Simulation summary

Crystal	Space group	Case	expt.	Functional	Remark	Effective mass of electrons [m0]
MgO	Fm-3m	+1.6% strain applied along the [001] axis	-	PBE+D3	-	0.35
RbN3	P4/mmm	under 4 GPa pressure	-	r2SCAN meta-GGA	-	0.61
NaPCO	R3m	-	-	GGA-PBEsol	-	1.48
2H-AlN	-	+3% strain applied along the [11-20] axis	-	mBJ	-	0.33
ZnSiN2	R-3m	-0.8% equibiaxial strain in (0001)	-	mBJ	-	0.47
zinc-blende InP	F-43m	-	electron mass 0.077 m_e (at Γ)	RPBE+D3	-	0.05
NaNbS2	P6_3/mmc	-1.5% strain along the [0001] axis, no transverse cell relaxation	-	optB88-vdW	-	0.58
KLiTe	P4/nmm	under 1 GPa pressure	-	DFT-LDA	-	0.23
Ga2AlP3	P3m1	-	-	r2SCAN meta-GGA	-	0.38
rutile MgF2	P4_2/mnm	-	-	GGA-PBE	-	0.53
ordered Ge0.5Si0.5C	R3m	+1.6% equibiaxial strain in (0001)	-	SCAN	-	0.32
antifluorite Li2S	Fm-3m	ε_biax = +2.4% in the (111) plane, all other strains zero	-	GGA-PBEsol	-	0.40
perovskite KMgF3	-	-	-	r2SCAN meta-GGA	-	0.52
wurtzite ZnO	-	+1.2% equibiaxial strain in (0001)	unstrained ZnO (hexagonal, P63mc): electron mass 0.27 m_e (300 K)	GGA-PBEsol	-	0.13
ZnGeN2	R-3m	-	-	GGA-PBEsol	-	0.43
ScCuS2	P3m1	-	-	GLLB-SC	-	0.77
BeTe	F-43m	-	-	mBJ	-	0.39
pyrite FeS2	Pa-3	at 15 GPa	-	GGA-PBE	-	0.33
ordered In0.75Al0.25N	R-3m	-	-	r2SCAN meta-GGA	-	0.14
ScGaN2	R3m	on the lattice of ScInN2	-	GGA-PBE	-	0.17
zinc-blende BAs	-	+1.2% equibiaxial strain in (001)	-	GGA-PBEsol	-	0.30
CaBe2P2	P-3m1	-	-	WC	-	0.42
alpha-B6O	-	-1% equibiaxial strain in (0001)	-	LAK	-	0.32
YScAl2N4	P4mm	-	-	mBJ	doubtful	0.39
3C-SiC	-	+1% strain applied along the [110] axis	unstrained SiC (zincblende, F-43m): electron mass 0.31 m_e	PBE+D3	doubtful	0.30
ordered Ga0.5Al0.5P	P-4m2	-	-	optB88-vdW	-	0.19
wurtzite CdTe	P6_3mc	-	CdTe (F-43m): electron mass 0.11 m_e (298 K)	r²SCAN+D3(BJ)	-	0.10
BeZnS2	P-4m2	+1% strain applied along the [100] axis	-	GGA-PBE	doubtful	0.38
berndtite (SnS2)	P-3m1	+1.5% equibiaxial strain in (0001)	-	PBE+D3(BJ)	-	0.39
SrPb3Te4	Pm-3m	-	-	SCAN	-	0.14
CuPt-ordered InGaP2	R3m	-	InGaP2 (partially ordered, R3m): electron mass 0.08 m_e (film, from linear shift of interface free-electron to acceptor line in GaAs/InGaP2 heterostructure, magneto-photoluminescence)	r2SCAN meta-GGA	-	0.11
KLaTe2	R-3m	-	-	PBEsol+D3(BJ)	-	0.54